When Ga<sub>4</sub>AuRh<sub>5</sub> (P4/mmm, No. 123) is calculated with r2SCAN (remark: metallic, and in good metals electrons carry most of the heat), the bulk/shear modulus ratio is 2.54, the longitudinal sound velocity is 5.14 km s⁻¹, the transverse acoustic velocity is 2.61 km s⁻¹, the mean sound speed is 2.93 km s⁻¹, the Debye temperature θ<sub>D</sub> is 362 K and the minimum lattice thermal conductivity is 0.99 W/m·K.

We ran r2SCAN+rVV10 on C<sub>20</sub>H<sub>28</sub>Na<sub>2</sub>O<sub>26</sub>Zn (C2/m, No. 12) and found that its E<sub>form</sub> is -0.9 eV/atom.